Simulation summary

With HSE, we obtain for Ba on Li's site in ferroelectric LiNbO3 [R3c] (with the pure elements as reservoirs) (remark: not checked against measurements) a midgap formation energy of -0.24 eV, a favoured charge state with the Fermi energy at the middle of the band gap of 1 e, a defect formation energy at the valence band maximum (q = +1) of -2.81 eV and a defect formation energy at the valence band maximum (q = 0) of 1.73 eV.
With rev-vdW-DF2 with HSE06 band edges, we obtain for Re on Ge's site in Ge4Se3S [P-1] (an ordered alloy, on the 2i site with 1 S + 2 Se neighbours at a mean 2.53 Å, with the pure elements as reservoirs) (remark: not checked against measurements) a midgap formation energy of 2.19 eV and a favoured charge state with the Fermi energy at the middle of the band gap of -1 e.
With HSE, we obtain for Ag on As's site in As2Se3 [C2/m] (on the 4i site with 6 Se neighbours at a mean 2.68 Å, with the pure elements as reservoirs) (remark: not checked against measurements) a midgap formation energy of 0.32 eV, a favoured charge state with the Fermi energy at the middle of the band gap of -2 e, a defect formation energy at the valence band maximum (q = 0) of 1.06 eV, a defect formation energy at the valence band maximum (q = -1) of 1.14 eV, a defect formation energy at the valence band maximum (q = -2) of 1.34 eV and a defect formation energy at the valence band maximum (q = -4) of 3.33 eV.
Calculations on P incorporated on the Se sublattice (P_Se) in MgZn7Se8 (magnesium zinc selenide) [F-43m] (ordered alloy, 16e, first shell of 3 Zn and 1 Mg at 2.47 Å on average, atoms exchanged with elemental reservoirs) with r2SCAN with HSE06 band edges (remark: not checked against measurements) yield a midgap formation energy of 1.90 eV and a favoured charge state with the Fermi energy at the middle of the band gap of -1 e.
Calculations on Si on Al's site in InAl3P4 [P-43m] (an ordered alloy, with the pure elements as reservoirs) with HSE (remark: not checked against measurements) yield a midgap formation energy of 1.23 eV, a favoured charge state with the Fermi energy at the middle of the band gap of 1 e and a defect formation energy at the valence band maximum (q = +1) of 0.03 eV.
With r2SCAN with HSE06 band edges, we obtain for interstitial K (K_i) in hexagonal indium nitride (chemical potentials referenced to the elemental phases) (remark: an unsure finite-size correction; a lower state may be missing; not checked against measurements) a midgap formation energy of 2.79 eV and a favoured charge state with the Fermi energy at the middle of the band gap of 1 e.
With rev-vdW-DF2 with HSE06 band edges, we obtain for interstitial F in BiSbTe3 [P2/m] (an ordered alloy, with the pure elements as reservoirs) (remark: an unsure finite-size correction; a lower state may be missing; not checked against measurements) a midgap formation energy of -2.29 eV and a favoured charge state with the Fermi energy at the middle of the band gap of -1 e.
Calculations on interstitial F in Ga3AlP4 [P-43m] (an ordered alloy, with the pure elements as reservoirs) with rev-vdW-DF2 with HSE06 band edges (remark: a lower state may be missing; not checked against measurements) yield a midgap formation energy of -2.42 eV and a favoured charge state with the Fermi energy at the middle of the band gap of -1 e.
With r2SCAN+rVV10 with HSE06 band edges, we obtain for interstitial Cu (Cu_i) in molybdite (molybdenum(VI) oxide) (chemical potentials referenced to the elemental phases) (remark: a lower state may be missing; not checked against measurements) a midgap formation energy of -0.68 eV and a favoured charge state with the Fermi energy at the middle of the band gap of 2 e.
Calculations on Nb incorporated on the Al sublattice (Nb_Al) in InAlP2 (indium aluminum phosphide) [P-4m2] (chemical potentials referenced to the elemental phases) with r2SCAN with HSE06 band edges (remark: not checked against measurements) yield a midgap formation energy of 1.78 eV and a favoured charge state with the Fermi energy at the middle of the band gap of 0.00 e.
Calculations on Ag incorporated on the Ga sublattice (Ag_Ga) in GaAlSb2 (gallium aluminum antimonide) [P-4m2] (atomically ordered alloy, each species in equilibrium with its pure elemental phase) with rev-vdW-DF2 with HSE06 band edges (remark: not checked against measurements) yield a midgap formation energy of 1.58 eV and a favoured charge state with the Fermi energy at the middle of the band gap of -2 e.
Calculations on interstitial Mn in cubic Y2O3 [Ia-3] (with the pure elements as reservoirs) with r2SCAN with HSE06 band edges (remark: a lower state may be missing; not checked against measurements) yield a midgap formation energy of 1.59 eV and a favoured charge state with the Fermi energy at the middle of the band gap of 2 e.
Calculations on Pb on Zr's site in ZrSiO4 [I41/amd] (with the pure elements as reservoirs) with HSE (remark: a hybrid suits this metal reservoir poorly; not checked against measurements) yield a midgap formation energy of 9.49 eV, a favoured charge state with the Fermi energy at the middle of the band gap of 0.00 e, a defect formation energy at the valence band maximum (q = 0) of 9.49 eV, a defect formation energy at the valence band maximum (q = -1) of 12.98 eV and a defect formation energy at the valence band maximum (q = -2) of 16.47 eV.